| compound | symmetry | case | functional | remark | result |
|---|---|---|---|---|---|
| ordered Ga0.25Al0.75N | Cc | Ge_Ga defect, 1 out of 4 | DFT (r2SCAN) | - | unit-cell edge length a 10.79 angstrom; length of lattice vector b 6.229 angstrom; c-axis lattice parameter 5.385 angstrom; average nearest-neighbor distance at the 4-coordinate dopant site 1.901 angstrom; relative change in volume per atom 0.029 % |
| Al6GaP4As3 | Imm2 | C_P defect (site 2 of 2), 1 out of 8 | DFT (PBEsol) | - | substitution energy E_sub 2.34 eV |
| MoNb2Ta5C8 | C2/m | neutral B_i defect, vs. pure elements, 32 atoms/cell | DFT (PBEsol) | - | formation enthalpy 2.74 eV |
| pyrite-type PdN2 | - | - | vdW-DF-C09 | doubtful: it includes the strain energy of another functional's geometry | enthalpy of formation 0.05 eV atom⁻¹ |